DFT results

[r2SCAN+rVV10] Ba2Bi3 in Pnna: mean atoms-in-molecules (AIM) basin volume for Ba = 30.0 Å^3, mean atoms-in-molecules (AIM) basin volume for Bi = 45.3 Å^3
[r²SCAN] LaPt3Al5 in Pnma: minimum platinum–aluminum bond distance d_min = 2.46 Å, minimum lanthanum–aluminum bond distance d_min = 3.24 Å
[r²SCAN] Sc6Mg5Al in Cmmm: number of electrons per f.u. not assigned to any atom = 0.39
[r2SCAN+rVV10] CsGe2Cl5 in I4/mcm: mean atoms-in-molecules (AIM) charge on Cs = 0.87 e, mean atoms-in-molecules (AIM) charge on Ge = 1.17 e, mean atoms-in-molecules (AIM) charge on Cl = -0.64 e